1. VSe (P-6m2, No. 187): DFT (PBEsol) resistivity times mean free path, ρλ (in the basal plane) 12.63 10⁻¹⁶ Ω m², resistivity times mean free path, ρλ (along c) 7.734 10⁻¹⁶ Ω m²
2. GaPdLaSi (R3m, No. 160): DFT (r2SCAN) resistivity times mean free path, ρλ (in the basal plane) 13.90 10⁻¹⁶ Ω m², resistivity times mean free path, ρλ (along c) 26.38 10⁻¹⁶ Ω m²
3. Pd3Pt (I4/mmm), on the lattice of Rh3Pt: DFT (r2SCAN) resistivity times mean free path, ρλ (in the basal plane) 4.273 10⁻¹⁶ Ω m², resistivity times mean free path, ρλ (along c) 4.690 10⁻¹⁶ Ω m²
4. BaCuGa (P-6m2): DFT (r2SCAN) resistivity times mean free path, ρλ (in the basal plane) 15.68 10⁻¹⁶ Ω m², resistivity times mean free path, ρλ (along c) 10.38 10⁻¹⁶ Ω m²
5. GaIr2W (P4/mmm, No. 123), on the lattice of TaIr2Ga: DFT (PBEsol) resistivity times mean free path, ρλ (in the basal plane) 13.08 10⁻¹⁶ Ω m², resistivity times mean free path, ρλ (along c) 13.17 10⁻¹⁶ Ω m²
6. ordered BaGa0.5Al0.5 (R3m, No. 160): DFT (PBEsol) resistivity times mean free path, ρλ (in the basal plane) 58.58 10⁻¹⁶ Ω m², resistivity times mean free path, ρλ (along c) 62.36 10⁻¹⁶ Ω m², Poisson's ratio (Hill average) 0.282
7. AlZnTi (P-6m2, No. 187), on the lattice of TiZnGa: DFT (PBEsol) resistivity times mean free path, ρλ (in the basal plane) 37.24 10⁻¹⁶ Ω m², resistivity times mean free path, ρλ (along c) 8.617 10⁻¹⁶ Ω m²
8. Pd3Ta (I4/mmm, No. 139), on the lattice of TaNi3: DFT (PBEsol) resistivity times mean free path, ρλ (in the basal plane) 11.94 10⁻¹⁶ Ω m², resistivity times mean free path, ρλ (along c) 14.46 10⁻¹⁶ Ω m²
9. Al2AuNi (P3m1, No. 156): DFT (r2SCAN) resistivity times mean free path, ρλ (in the basal plane) 10.39 10⁻¹⁶ Ω m², resistivity times mean free path, ρλ (along c) 9.385 10⁻¹⁶ Ω m²
10. Nb2Ti (I4/mmm, No. 139): DFT (r2SCAN) resistivity times mean free path, ρλ (in the basal plane) 4.546 10⁻¹⁶ Ω m², resistivity times mean free path, ρλ (along c) 7.373 10⁻¹⁶ Ω m²
11. IrCu2 (P-3m1): optB88-vdW resistivity times mean free path, ρλ (in the basal plane) 7.373 10⁻¹⁶ Ω m², resistivity times mean free path, ρλ (along c) 9.229 10⁻¹⁶ Ω m²
12. RuIrW2 (P4/mmm, No. 123): BEEF-vdW resistivity times mean free path, ρλ (in the basal plane) 5.086 10⁻¹⁶ Ω m², resistivity times mean free path, ρλ (along c) 10.69 10⁻¹⁶ Ω m²
13. TaHfVN3 (P-6): DFT (PBEsol) resistivity times mean free path, ρλ (in the basal plane) 25.64 10⁻¹⁶ Ω m², resistivity times mean free path, ρλ (along c) 13.30 10⁻¹⁶ Ω m², Poisson's ratio (Hill average) 0.264, longitudinal speed of sound in a polycrystal 6.483 km/s, transverse speed of sound in a polycrystal 3.672 km/s, elastic Debye temperature 550.2 K
14. PdVSi2 (P4/mmm, No. 123): DFT (r2SCAN) resistivity times mean free path, ρλ (in the basal plane) 7.542 10⁻¹⁶ Ω m², resistivity times mean free path, ρλ (along c) 10.32 10⁻¹⁶ Ω m²
15. ZnNbTi2 (I4/mmm, No. 139): DFT (r2SCAN) resistivity times mean free path, ρλ (in the basal plane) 9.872 10⁻¹⁶ Ω m², resistivity times mean free path, ρλ (along c) 10.09 10⁻¹⁶ Ω m²
16. AlGaNiZn (P4mm, No. 99): DFT (r2SCAN) resistivity times mean free path, ρλ (in the basal plane) 8.523 10⁻¹⁶ Ω m², resistivity times mean free path, ρλ (along c) 15.38 10⁻¹⁶ Ω m²
17. ZnLaCa (I4mm, No. 107): DFT (r2SCAN) resistivity times mean free path, ρλ (in the basal plane) 16.86 10⁻¹⁶ Ω m², resistivity times mean free path, ρλ (along c) 73.41 10⁻¹⁶ Ω m²
18. Ca4AlAs (P4/mmm): DFT (PBEsol) resistivity times mean free path, ρλ (in the basal plane) 35.81 10⁻¹⁶ Ω m², resistivity times mean free path, ρλ (along c) 74.90 10⁻¹⁶ Ω m², Poisson's ratio (Hill average) 0.276, longitudinal speed of sound in a polycrystal 4.916 km/s, transverse speed of sound in a polycrystal 2.733 km/s, elastic Debye temperature 287.9 K
19. ordered Hf0.5Zr0.5Cu (P4mm, No. 99), on the lattice of HfZrAg2: DFT (PBEsol) resistivity times mean free path, ρλ (in the basal plane) 10.78 10⁻¹⁶ Ω m², resistivity times mean free path, ρλ (along c) 17.03 10⁻¹⁶ Ω m²
20. GaCuPt2 (P4/mmm, No. 123), on the lattice of Pt2CuAl: DFT (PBEsol) resistivity times mean free path, ρλ (in the basal plane) 24.32 10⁻¹⁶ Ω m², resistivity times mean free path, ρλ (along c) 16.96 10⁻¹⁶ Ω m²
21. VCuAl2 (P4/mmm), on the lattice of VPtAl2: DFT (r2SCAN) resistivity times mean free path, ρλ (in the basal plane) 18.87 10⁻¹⁶ Ω m², resistivity times mean free path, ρλ (along c) 14.87 10⁻¹⁶ Ω m²
22. PtNiSi2 (P4mm): DFT (PBEsol) resistivity times mean free path, ρλ (in the basal plane) 19.67 10⁻¹⁶ Ω m², resistivity times mean free path, ρλ (along c) 13.11 10⁻¹⁶ Ω m²
23. WMoPt2 (P4/mmm), on the lattice of WMoRh2: DFT (r2SCAN) resistivity times mean free path, ρλ (in the basal plane) 6.673 10⁻¹⁶ Ω m²
24. Cu2Rh (P-3m1, No. 164): optB88-vdW resistivity times mean free path, ρλ (in the basal plane) 6.679 10⁻¹⁶ Ω m², resistivity times mean free path, ρλ (along c) 8.375 10⁻¹⁶ Ω m²